DFT results

formula  symmetry  case  theory  remark  diffusion barrier with +2% equibiaxial strain applied in the (001) plane (most favourable orientation) [eV]
zinc-blende GaAs  F-43m  O migration by the interstitial mechanism, path: the lowest for long-range travel, charge 0  r2SCAN  it may have changed its form; this method missed its lab check  1.593
cubic zinc sulphide  -  interstitial oxygen (O_i) diffusion, path: the lowest for long-range travel, charge -2  r2SCAN  it may have changed its form; not checked against measurements  1.809